First-principles data

1. monoclinic Nb1 Zr2 (space group #12): r²SCAN distance between nearest niobium atoms 2.62 Å, nearest-neighbour Zr–Nb distance 2.85 Å
2. triclinic Ba2 Ni2 Zn7 (space group #2): r²SCAN nearest-neighbour Ni–Zn distance 2.32 Å, nearest-neighbour Ba–Zn distance 3.22 Å